DFT results

HSE06 gives rhombohedral vanadium iron aluminum silicide (VFe4AlSi2) [R-3m, rhombohedral] (remark: without LO-TO splitting) a highest Γ-point phonon frequency of 407 cm-1.
r2SCAN gives tetragonal beryllium silver tin sulfide (BeAg2SnS4) [I-42m, tetragonal] (remark: without LO-TO splitting) a highest Γ-point phonon frequency of 540 cm-1.
PBEsol gives Ir5Ni [P4/mmm] (+1% biaxial strain in the (110) plane) (remark: without LO-TO splitting) a highest Γ-point phonon frequency of 242 cm-1.
PET-OMAD-S+D3(BJ) (machine-learned potential) predicts that orthorhombic B4P2AsSb [Amm2, orthorhombic] (remark: without LO-TO splitting) has a highest Γ-point phonon frequency of 757 cm-1.
r²SCAN+D3(BJ) gives monoclinic Pt2HfS3Se3 [Cm, monoclinic] (remark: without LO-TO splitting) a highest Γ-point phonon frequency of 337 cm-1.
PBEsol predicts that KHCl2 [I4/mcm] (on the lattice of KHBr2) (remark: without LO-TO splitting) has a highest Γ-point phonon frequency of 935 cm-1.
LDA predicts that TiRhAg2 [I4/mmm] (remark: without LO-TO splitting) has a highest Γ-point phonon frequency of 249 cm-1.
PET-OMat-S (machine-learned potential) gives tetragonal lithium silver gallium telluride (LiAgGa2Te4) [I-4, tetragonal] (under uniaxial strain of +1.2% in the [110] direction) (remark: without LO-TO splitting) a highest Γ-point phonon frequency of 298 cm-1.
SevenNet-l3i5 (machine-learned potential) predicts that cubic LiZrRhSn intermetallic [F-43m, cubic] (remark: without LO-TO splitting) has a highest Γ-point phonon frequency of 342 cm-1.
MACE-MPA-0 (machine-learned potential) gives MgZn5O6 [P-3m1] (remark: without LO-TO splitting) a highest Γ-point phonon frequency of 530 cm-1.
PBEsol predicts that K2YBiS4 [P2/m] (+1.5% uniaxial strain along [100]) (remark: without LO-TO splitting) has a highest Γ-point phonon frequency of 261 cm-1.
PBEsol gives hexagonal niobium ruthenium silicide (NbRuSi) [P-6m2, hexagonal] (remark: without LO-TO splitting) a highest Γ-point phonon frequency of 372 cm-1.